First-principles data

When CrRh₂Pb [#139] (-1% biaxial strain in the (001) plane) is calculated with LDA (VWN), the computed electronic band gap is 0.00 eV.
We ran PBEsol+D3 on NaBrF₂ [#166] (at 5 GPa) and found that its effective mass of electrons is 0.77 mₑ.